First-principles data

Compound; Space group; Method; Result; experimental value
BaAg3Te3; P63/m; r²SCAN+rVV10; "wavelength of the reflectance dip 720 nm; minimum reflectance of the dip 7 %"; -
KCu(CO3)2; R-3; r2SCAN; "on-site magnetic moment m_Cu 1.01 μ_B; on-site magnetic moment m_O 0.12 μ_B"; -
Pt4CuZn5; P4/mmm; r2SCAN; "N(E_F) with SOC 0.24 per eV per atom; cohesive energy E_c including the spin-orbit interaction 3.67 eV atom⁻¹"; -
ordered Hg0.25Cd0.75Te; P-43m; r²SCAN+rVV10; "Pugh's ductility index (B/G) 3.17; speed of sound (longitudinal) 3.11 km s⁻¹; transverse speed of sound 1.47 km s⁻¹; average acoustic velocity 1.65 km s⁻¹; Debye temperature 151 K; minimal lattice thermal conductivity (k_min) 0.32 W/(m·K)"; -
BaCuSiTe3; Pc; r²SCAN+rVV10; "shear modulus μ 14.6 GPa; Young's modulus of elasticity 37.3 GPa; Poisson's ratio ν 0.27; mass density 5.46 g/cm3; bulk modulus 27.2 GPa; universal anisotropy index A^U 0.61"; BaCuSiTe3 (monoclinic): density = 5.444 g/cm³ (from X-ray cell)
Sr2NpHfO6; C2/m; r2SCAN; "hole effective mass along [010] 11 m_e; hole effective mass m_h* at 19° from the (001) normal 17 m_e"; -
YPdPtSn; F-43m; r2SCAN; "interband imaginary permittivity ε″ at 3 eV 6.4; interband imaginary permittivity ε″ at 5 eV 11"; -
Li2EuGeO2S2; C2; r²SCAN shifted to the HSE06 gap; "long-wavelength refractive index 2.01; electronic dielectric constant 4.06; real part of the complex refractive index at 589 nm 2.10; long-wavelength birefringence 0.078; birefringence at 589 nm 0.079; Abbe's number 12"; -
Fr3CoH6; Fm-3m; r2SCAN; E(VB) − E(VB−1) 0.00 eV; -
SrPt2Sb2; C2/m; r2SCAN; atomic volume 24 Å³ per atom; -
PaFeH6; R-3m; r2SCAN; "occupation n_1s per H atom 1.0; VBM-referenced center of mass of the occupied H 1s partial DOS -5.36 eV"; -
KCaHgCl5; C2/c; r²SCAN+rVV10; "abs(C_Q) for Ca 2.34 MHz; highest-frequency Ca NQR line 0.501 MHz"; -
CsRb2CdBr5; I4/mcm; r²SCAN+rVV10; calculated lowest direct bandgap 3.56 eV; -
C11H7ClN4O; P-1; r²SCAN+rVV10; "minimum C–H interatomic distance 1.07 Å; minimum C–N interatomic distance 1.16 Å; minimum C–O interatomic distance 1.22 Å; minimum C–C interatomic distance 1.33 Å; minimum C–Cl interatomic distance 1.72 Å"; -
Ti3Ga2Al; C2/c; r2SCAN; "occupation n_3d per Ti atom 3.0; normalized first moment of the occupied Ti 3d projected density of states about E_F -1.40 eV; occupation n_4s per Ga atom 1.1; normalized first moment of the occupied Ga 4s projected density of states about E_F -6.69 eV; occupation n_4p per Ga atom 2.4; normalized first moment of the occupied Ga 4p projected density of states about E_F -3.00 eV"; -
KHg2InS4; I222; r²SCAN+rVV10; "electron effective mass along [100] 0.21 m_e; electron effective mass along b 0.33 m_e; electron effective mass along c 0.50 m_e"; -